Calculated properties

LDA run on SnVHf2Se8 (space group P-3m1, #164) finished: density of states within about 0.4 eV of the Fermi level = 0.339 states/eV per atom, spin polarisation near the Fermi level = 50.89 %, largest spin moment on one atom = 1.180 μB
LDA run on WCoP (space group Pnma, #62), +1.2% shear deformation between [010] and [001] finished: density of states within about 0.4 eV of the Fermi level = 0.609 states/eV per atom
WC run on Ni2Pt3Fe (space group P2/m, #10) finished: density of states within about 0.4 eV of the Fermi level = 1.218 states/eV per atom, spin polarisation near the Fermi level = -30.10 %, largest spin moment on one atom = 2.936 μB
PBE run on ordered In1.5Al1.5As1.5Sb0.5Bi (space group Cm, #8) finished: density of states within about 0.4 eV of the Fermi level = 0.131 states/eV per atom
r2SCAN+SOC run on HfTi7Si8 (space group Pm) finished: density of states within about 0.4 eV of the Fermi level = 0.353 states/eV per atom
GFN1-xTB (tight binding) run on PbSi7C4Ge4 (space group P3m1), at 5 GPa finished: density of states within about 0.4 eV of the Fermi level = 0.286 states/eV per atom
SCAN run on GaPt8Lu2Sb (space group R3m, #160) (remark: doubtful: the average over energy may be far from the value at the Fermi level itself, and can even change the other way) finished: density of states within about 0.4 eV of the Fermi level = 0.382 states/eV per atom
LDA run on ordered MoSnS2.5Se1.5 (space group Cm, #8) (remark: doubtful: the average over energy may be far from the value at the Fermi level itself, and can even change the other way) finished: density of states within about 0.4 eV of the Fermi level = 0.504 states/eV per atom
r²SCAN run on Ir2Ag3LiO6 (space group C2/m, #12) finished: density of states within about 0.4 eV of the Fermi level = 0.386 states/eV per atom, spin polarisation near the Fermi level = -67.04 %, largest spin moment on one atom = 0.615 μB
rev-vdW-DF2 run on ordered W0.5Mo0.5PI (space group Pmc2_1, #26), +2% strain along [001], no Poisson relaxation finished: density of states within about 0.4 eV of the Fermi level = 0.612 states/eV per atom, energy relative to the unstrained cell = 3.317 meV/atom, uniaxial stress, positive in tension = 2.442 GPa
LDA run on TiTaNbN3 (space group Pmm2), +1% uniaxial strain along [001] finished: density of states within about 0.4 eV of the Fermi level = 0.431 states/eV per atom
LAK run on Ta3WO8 (space group Pmmm, #47), under uniaxial strain of +0.8% in the [100] direction finished: density of states within about 0.4 eV of the Fermi level = 0.407 states/eV per atom
PBEsol run on Co3FeLa4Si4 (space group I-42m, #121) finished: density of states within about 0.4 eV of the Fermi level = 0.634 states/eV per atom, spin polarisation near the Fermi level = 3.92 %, largest spin moment on one atom = 0.231 μB
vdW-DF-cx run on TlMo6Te8 (space group R-3, #148) finished: density of states within about 0.4 eV of the Fermi level = 0.406 states/eV per atom
PW91 run on Al5V2 (space group P4/mbm, #127) finished: density of states within about 0.4 eV of the Fermi level = 0.592 states/eV per atom
PBE run on TaWMo2Se8 (space group Cm), +0.75% uniaxial strain along [001] (remark: doubtful) finished: density of states within about 0.4 eV of the Fermi level = 0.266 states/eV per atom